## luzonite-type InGa3P4 (P-43m)
DFT-r2SCAN results
shortest Ga–P distance: 2.38 Å
shortest In–P distance: 2.51 Å

## NdGa3(BO3)4 (R32), B vacancy, site 9e at 0.44 0 0.5
r²SCAN with HSE06 band edges results
remark: 4f levels left out
E(0/-) - E<sub>VBM</sub>: 1.98 eV
E<sub>CBM</sub> - E(0/-): 4.66 eV
E(-/3-) - E<sub>VBM</sub>: 2.80 eV
E<sub>CBM</sub> - E(-/3-): 3.84 eV

## BiB3O6 (Pca21), Sn on Bi's site, in the growth that favours it most
r²SCAN with HSE06 band edges results
E<sub>form</sub> (E<sub>F</sub> at midgap): 0.90 eV

## monoclinic Ag<sub>3</sub>HfF<sub>7</sub> (#8), self-trapped hole (STH)
DFT-r2SCAN results
polaron binding energy: 1.54 eV
level energy relative to the VBM (E − E<sub>VBM</sub>): 3.00 eV
strain energy of the distorted lattice: 1.46 eV

## 4H-silicon carbide, phosphorus-on-silicon substitution complexed with hydrogen at an interstitial site
DFT-r2SCAN results
E<sub>b</sub> for P<sub>Si</sub>[+] + H<sub>i</sub>[+] → (P<sub>Si</sub>-H<sub>i</sub>)[2+] (positive = bound): -0.38 eV
E<sub>b</sub> for P<sub>Si</sub>[+] + H<sub>i</sub>[-] → (P<sub>Si</sub>-H<sub>i</sub>)[0] (positive = bound): 0.44 eV

## orthorhombic RbBaTaS<sub>4</sub>(101) (#62), terminated by 2 S, with Rb beneath, from the bulk band edges
r²SCAN+rVV10 results
ionization potential (IP): 5.35 eV

## CaSe<sub>0.5</sub>Mo<sub>0.5</sub>O<sub>4</sub> (#88), random solid solution
DFT-r2SCAN results
mixing energy per atom (ΔE<sub>mix</sub>): 0.0 meV atom⁻¹
interaction parameter Ω: 0.001 eV per shared site
crystallographic density D<sub>x</sub>: 4.18 g cm⁻³
volume in excess of the Vegard's law prediction: 0.1 %

## Y5Rh2In4 (Pbam), neutral Rh vacancy, Rh-rich
DFT-r2SCAN results
ΔE<sub>f</sub> without atomic relaxation: 1.76 eV
ΔM<sub>tot</sub>: 0.0 μ_B